ziesite (copper(II) pyrovanadate) / PBEsol+U / strongest infrared line 755 cm-1 / strongest infrared line's intensity 3519 km/mol / total infrared intensity 11223 km/mol / highest polar longitudinal frequency 1005 cm-1